Simulation summary

With PET-OMat-S (machine-learned potential), we obtain for Co5 Fe4 Ni1 (P4/mmm, No. 123) (-1.5% uniaxial strain along [100]) an energy relative to the unstrained cell of 0.632 meV/atom and a uniaxial stress, positive in tension of -1.153 GPa.
With PET-OMAD-S (machine-learned potential), we obtain for Pd3PtAl3Ge (R3) (-0.8% biaxial strain in the (0001) plane) an energy relative to the unstrained cell of 1.434 meV/atom and a mean in-plane stress, positive in tension of -2.001 GPa.
With DFT (PBEsol), we obtain for a 2D slab of C1 O2 Sn2 (+3% biaxial strain in its plane) (remark: doubtful) an energy relative to the unstrained cell of 13.66 meV/atom.
Calculations on C2 Hg1 Pb1 Ti4 (P6̄m2, No. 187) (+1% biaxial strain in the (11-20) plane, other dimensions held) with MACE-MPA-0 (machine-learned potential) yield an energy relative to the unstrained cell of 3.052 meV/atom and a mean in-plane stress, positive in tension of 3.094 GPa.